Compound; System; Theory; Remark; Result
gaseous NiCl2(py); name: dichloro(pyridine)nickel; PBE0-D3(BJ)//ωB97X-D3(BJ); not checked against measurements; "first vertical ionization energy 9.50 eV; EA_vert 1.80 eV; adiabatic electron affinity E_ea 1.88 eV; anion VDE 2.02 eV"
gaseous GeFI3; name: fluorotriiodogermane; CCSD(T)//ωB97X-D3(BJ); -; first vertical ionization energy 9.72 eV
gaseous SiMe(OH); name: hydroxo(methyl)silicon; ωB97M-V//ωB97X-D3(BJ); not checked against measurements; "first vertical ionization energy 8.55 eV; adiabatic ionization energy 8.17 eV"
gaseous GaCl2(NSi2H6); name: dichloro(disilylamido)gallium; CCSD(T)//ωB97X-D3(BJ); -; first vertical ionization energy 10.20 eV
gaseous ZnH; name: zinc monohydride; PBE0-D3(BJ)//ωB97X-D3(BJ); not checked against measurements; "first vertical ionization energy 7.96 eV; adiabatic ionization energy 7.93 eV; EA_vert 0.65 eV; adiabatic electron affinity E_ea 0.76 eV; anion VDE 0.85 eV"
gaseous GaMe2(OiPr); name: isopropoxodimethylgallium; r2SCAN-D4//ωB97X-D3(BJ); not checked against measurements; "first vertical ionization energy 8.97 eV; adiabatic ionization energy 8.35 eV; adiabatic electron affinity E_ea 0.16 eV; anion VDE 1.05 eV"
gaseous As(OEt); name: ethoxoarsenic; ωB97M-V//ωB97X-D3(BJ); not checked against measurements; "first vertical ionization energy 8.09 eV; adiabatic ionization energy 7.78 eV; EA_vert 0.76 eV; adiabatic electron affinity E_ea 0.89 eV; anion VDE 0.98 eV"
gaseous CoI(CO)2; name: dicarbonyliodocobalt; r2SCAN-D4//ωB97X-D3(BJ); "not checked against measurements; lacks the spin-orbit correction"; first vertical ionization energy 8.74 eV
gaseous OPh; name: phenoxyl radical; ωB97M-V//ωB97X-D3(BJ); not checked against measurements; "first vertical ionization energy 8.69 eV; EA_vert 2.09 eV; anion VDE 2.24 eV"
gaseous MoCp(CO)3; name: tricarbonyl(cyclopentadienyl)molybdenum; PBE0-D3(BJ)//ωB97X-D3(BJ); -; "first vertical ionization energy 7.77 eV; adiabatic ionization energy 7.36 eV"
gaseous Ti(NEtMe)4; name: tetrakis(ethylmethylamido)titanium; r2SCAN-D4//ωB97X-D3(BJ); not checked against measurements; "first vertical ionization energy 6.66 eV; adiabatic ionization energy 6.38 eV; adiabatic electron affinity E_ea 0.19 eV; anion VDE 0.60 eV"
gaseous Si(iPr)4; name: tetraisopropylsilane; ωB97M-V//ωB97X-D3(BJ); not checked against measurements; "first vertical ionization energy 9.12 eV; adiabatic ionization energy 8.17 eV"
gaseous BBr; name: boron monobromide; CCSD(T)//ωB97X-D3(BJ); -; "first vertical ionization energy 9.92 eV; adiabatic ionization energy 9.72 eV"
gaseous SbHBr2; name: dibromohydridoantimony; r2SCAN-D4//ωB97X-D3(BJ); not checked against measurements; "first vertical ionization energy 9.45 eV; IP_ad (cation rearranges during geometry optimization) 8.99 eV; EA_vert 0.60 eV; adiabatic electron affinity E_ea 2.05 eV; anion VDE 3.47 eV"
gaseous pyridine; -; PBE0-D3(BJ)//ωB97X-D3(BJ); -; "first vertical ionization energy 9.49 eV; adiabatic ionization energy 8.94 eV"
gaseous Mo(NtBu)F2; name: (tert-butylimido)difluoromolybdenum; PBE0-D3(BJ)//ωB97X-D3(BJ); not checked against measurements; "first vertical ionization energy 8.38 eV; adiabatic ionization energy 7.84 eV; EA_vert 1.01 eV; adiabatic electron affinity E_ea 1.09 eV; anion VDE 1.15 eV"
gaseous TaCl4(OH); name: tetrachloro(hydroxo)tantalum; ωB97M-V//ωB97X-D3(BJ); not checked against measurements; "first vertical ionization energy 11.28 eV; adiabatic ionization energy 10.02 eV; EA_vert 2.15 eV; adiabatic electron affinity E_ea 2.45 eV; anion VDE 2.80 eV"
gaseous InCl2(dmp); name: dichloro(3-dimethylaminopropyl)indium; PBE0-D3(BJ)//ωB97X-D3(BJ); not checked against measurements; "first vertical ionization energy 9.02 eV; adiabatic ionization energy 8.22 eV; adiabatic electron affinity E_ea 0.70 eV; anion VDE 2.21 eV"
gaseous PhNMe2; name: N,N-dimethylaniline; B2GP-PLYP-D3(BJ)//ωB97X-D3(BJ); spin-contaminated; "first vertical ionization energy 7.38 eV; adiabatic ionization energy 7.21 eV"
gaseous AsI; name: arsenic monoiodide; ωB97M-V//ωB97X-D3(BJ); not checked against measurements; "first vertical ionization energy 8.49 eV; adiabatic ionization energy 8.43 eV; adiabatic electron affinity E_ea 1.53 eV"
gaseous TiCpH; name: (cyclopentadienyl)hydridotitanium; B2GP-PLYP-D3(BJ)//ωB97X-D3(BJ); not checked against measurements; "first vertical ionization energy 6.63 eV; adiabatic ionization energy 6.59 eV; EA_vert 0.15 eV"
gaseous SiH3(NHtBu); name: (tert-butylamino)silane; CCSD(T)//ωB97X-D3(BJ); not checked against measurements; "first vertical ionization energy 8.89 eV; adiabatic ionization energy 8.41 eV"
gaseous BMe2(PH3); name: dimethyl(phosphine)boron; r2SCAN-D4//ωB97X-D3(BJ); not checked against measurements; "first vertical ionization energy 6.17 eV; adiabatic ionization energy 5.71 eV; adiabatic electron affinity E_ea 0.32 eV; anion VDE 2.07 eV"
gaseous TiEtCl2; name: dichloro(ethyl)titanium; r2SCAN-D4//ωB97X-D3(BJ); not checked against measurements; "first vertical ionization energy 7.55 eV; adiabatic ionization energy 7.38 eV; EA_vert 0.76 eV; adiabatic electron affinity (rearranged anion) 1.27 eV; vertical detachment energy of the rearranged negative ion 1.74 eV"
gaseous Al(allyl)Me2; name: (allyl)dimethylaluminium; PBE0-D3(BJ)//ωB97X-D3(BJ); not checked against measurements; "first vertical ionization energy 8.47 eV; adiabatic ionization energy 7.67 eV"
gaseous Ru(chd)(CO)3; name: tricarbonyl(1,3-cyclohexadiene)ruthenium; ωB97M-V//ωB97X-D3(BJ); not checked against measurements; "first vertical ionization energy 8.09 eV; adiabatic ionization energy 7.36 eV; adiabatic electron affinity (rearranged anion) 0.29 eV; vertical detachment energy of the rearranged negative ion 2.11 eV"
gaseous AlBr3(CO); name: tribromo(carbonyl)aluminium; CCSD(T)//ωB97X-D3(BJ); not checked against measurements; "first vertical ionization energy 10.59 eV; adiabatic ionization energy 10.08 eV; EA_vert 0.36 eV; adiabatic electron affinity E_ea 1.63 eV; anion VDE 2.66 eV"
gaseous SbOBr; name: bromooxoantimony; B2GP-PLYP-D3(BJ)//ωB97X-D3(BJ); not checked against measurements; "first vertical ionization energy 10.31 eV; adiabatic ionization energy 9.95 eV; EA_vert 1.64 eV; adiabatic electron affinity E_ea 1.93 eV; anion VDE 1.97 eV"
gaseous GaOF; name: fluorooxogallium; ωB97M-V//ωB97X-D3(BJ); not checked against measurements; "first vertical ionization energy 10.71 eV; adiabatic ionization energy 10.48 eV; EA_vert 0.88 eV; adiabatic electron affinity E_ea 1.76 eV; anion VDE 2.84 eV"
gaseous HCNH; name: iminomethyl radical; ωB97M-V//ωB97X-D3(BJ); not checked against measurements; "first vertical ionization energy 8.84 eV; anion VDE 0.88 eV"
gaseous N2F2; name: difluorodiazene; ωB97M-V//ωB97X-D3(BJ); -; "first vertical ionization energy 13.85 eV; adiabatic ionization energy 12.62 eV"
gaseous MoFCl4; name: tetrachlorofluoromolybdenum; PBE0-D3(BJ)//ωB97X-D3(BJ); not checked against measurements; "first vertical ionization energy 9.51 eV; adiabatic ionization energy 9.30 eV; EA_vert 3.61 eV; adiabatic electron affinity E_ea 3.95 eV; anion VDE 4.19 eV"